First-principles data

* orthorhombic Au5Pd6Ge in Immm: r2SCAN meta-GGA net moment 0.00 μB/atom
* triclinic CsHPO3F in P-1: r2SCAN meta-GGA net moment 0.00 μB/atom
* tetragonal CdAg2SiTe4 in I-42m: r2SCAN+rVV10 net moment 0.00 μB/atom
* In2AlPS3 in Cm: r2SCAN+rVV10 net moment 0.00 μB/atom
* rhombohedral Sc3S2 in R-3m: r2SCAN meta-GGA net moment 0.17 μB/atom
* SrAg2GeS4 in Ama2: r2SCAN meta-GGA net moment 0.00 μB/atom
* cubic Cr2AgS4 in Fd-3m: r2SCAN meta-GGA net moment 0.73 μB/atom
* tetragonal Ta3B2 in P4/mbm: r2SCAN meta-GGA net moment 0.00 μB/atom
* CoIr3 in I4/mmm: r2SCAN meta-GGA net moment 0.66 μB/atom
* hexagonal Ga3Co2Ti3 in P63/mcm: DFT (PBEsol) net moment 0.00 μB/atom
* orthorhombic FeMnYO5 in Pbam: r2SCAN+U net moment 0.25 μB/atom
* monoclinic Al2Ta3Si4 in C2: r2SCAN meta-GGA net moment 0.00 μB/atom
* triclinic Al3Mn in P-1: r2SCAN meta-GGA net moment 0.00 μB/atom
* orthorhombic AlInBaTe4 in I222: r2SCAN+rVV10 net moment 0.00 μB/atom
* BaIn4Te7 in Pmn21: HSE06 hybrid DFT net moment 0.00 μB/atom
* Li3OCl in P63/mmc: r2SCAN meta-GGA net moment 0.00 μB/atom
* BiScTe3 in R3m: r2SCAN+D4 net moment 0.00 μB/atom
* orthorhombic BaSi2 in Pnma: r2SCAN meta-GGA net moment 0.00 μB/atom
* monoclinic WMnYKO6 in P21: r2SCAN+U net moment 0.00 μB/atom
* rhombohedral IrNaS2 in R-3m: r2SCAN meta-GGA net moment 0.00 μB/atom
* CeNiGa6 in P4/mmm: r2SCAN meta-GGA (remark: the magnetic order is undecided) net moment 0.00 μB/atom
* orthorhombic PbNi2Sc2 in Cmmm: r2SCAN meta-GGA net moment 0.00 μB/atom
* ThFeCo4 in P-6m2: r2SCAN meta-GGA net moment 1.38 μB/atom
* ZnAlBS4 in I-4: r2SCAN meta-GGA net moment 0.00 μB/atom